DFT results

CsRbK₂I₄ (P2/m)
functional: r2SCAN+rVV10
enthalpy of formation: -1.90 eV per atom

NbSi₄C₅ (I-4)
functional: GGA-PBEsol
remark: without LO-TO splitting
ω_max(Γ): 780 cm⁻¹

BaCuAs (P-6m2)
functional: PET-OMat-S (machine-learned potential)
isotropic shear modulus μ (Hill approximation): 30.42 GPa
VRH Young's modulus: 76.04 GPa
elastic tensor component C11: 103.4 GPa
elastic tensor component C12: 33.04 GPa
elastic tensor component C13: 24.48 GPa
elastic tensor component C33: 88.03 GPa

ordered Ga₀.₈In₀.₂ (C2/m)
functional: r²SCAN
bulk modulus K: 47 GPa